First-principles data

1. sapphire (aluminum oxide), As-on-O substitution (As_O), charge 0, spin 1/2, about C2 symmetry, nucleus: Al with 5 O at 1.76 to 2.17 Å and 1 As at 2.15 Å, 2.15 Å from the atom with the most spin, mean of 2 alike: HSE06 (remark: the isotropic part lacks core polarization) principal ²⁷Al hyperfine value (smallest in size) -22.6 MHz, principal ²⁷Al hyperfine value (middle in size) -25.2 MHz, principal ²⁷Al hyperfine value (largest in size) -26.3 MHz
2. RhCl(PF3)2 + Si2H6 → Rh(SiH3)2Cl(PF3)2 (gas phase, oxidative addition): ωB97X-D3(BJ) Hirshfeld charge on the Rh in the first reactant 0.13 e, Si-Si distance (reacting bond in the second reactant) 2.33 Å, Si-Si Mayer bond order (reacting bond in the second reactant) 0.95, Hirshfeld charge on the Si at the reaction site in the second reactant 0.2 e
3. N + Cr system (two neutral atoms in free space), lowest-energy state found, with respect to the isolated atoms: scalar-relativistic PBE0 (remark: not checked against measurements) interaction energy (1.4 Å apart) -2.700 eV
4. Ni4LuB (P6/mmm, no. 191), after r2SCAN structural relaxation: HSE06 ballistic conductance per area (across the (0001) plane) 0.625 ×10¹⁵ S/m², ballistic conductance per area (across the (10-10) plane) 0.322 ×10¹⁵ S/m², ballistic conductance per area (across the (11-20) plane) 0.328 ×10¹⁵ S/m², ballistic conductance per area (across the (10-11) plane) 0.466 ×10¹⁵ S/m²
5. the reaction Al(CH3)2Cl2* → Al(CH3)2Cl* + Cl* on Al-terminated RuAl(100): optB88-vdW//rev-vdW-DF2 (remark: the same calculation in rev-vdW-DF2 missed its lab check; the top lies below the separated reactants or products) activation barrier from the adsorbed reactant -0.03 eV
6. dissociative electron capture by gaseous POI to give PO⁻ and atomic iodine: PBE0-D3(BJ)//ωB97X-D3(BJ) (remark: not checked against measurements) thermochemical threshold energy at 0 K 1.19 eV
7. Mo (110), bare, reaction HCOOH → O2CH* + H* (by O-H scission), 10 Pa gas pressure, 1.12 nm² cell: transition-state theory on optB88-vdW//r²SCAN+rVV10 (remark: r2SCAN+rVV10 missed its lab check on sticking probabilities; with estimated vibrations) log10 of the rate constant of the reaction from the adsorbed state in s⁻¹ (250 °C) 8.2
8. Cl-terminated Si(100)-(2×1), one Cl per surface dimer atom, reaction Cl* + SiH3Cl → H* + SiH2Cl2, 1.18 nm² supercell: HSE06-D3(BJ)//r²SCAN+rVV10 (remark: r2SCAN+rVV10 missed its lab check on barriers) activation barrier (from the adsorbed state) 1.45 eV, transition-state energy (relative to the separated reactants) 1.20 eV